Calculated properties

compound  symmetry  system  theory  result
Gd2Au2Al6Si3  I4mm, no. 107  -  PBE+U  unit-cell parameter a 4.140 Å; lattice constant c 28.52 Å
Sc2InGaN4  P2_1/m, no. 11  (001) in-plane biaxial strain of -2.4%  GGA-PBEsol  unit-cell parameter a 5.319 Å; lattice parameter b 3.077 Å; lattice constant c 10.58 Å; mass per unit volume 6.412 g/cm^3; average nearest-neighbor distance ⟨dNN⟩ 2.167 Å; distance from indium to the closest atom in its first coordination shell 2.247 Å
HfZr2TiO8  P-4m2, no. 115  -  GGA-PBE  unit-cell parameter a 3.566 Å; lattice constant c 10.55 Å; mass per unit volume 6.648 g/cm^3; average nearest-neighbor distance ⟨dNN⟩ 2.031 Å
CrFeSi  P2_1/m, no. 11  -  GGA-PBE  unit-cell parameter a 5.629 Å; lattice parameter b 3.732 Å; lattice constant c 6.763 Å; angle β between the conventional lattice vectors a and c 90.10 °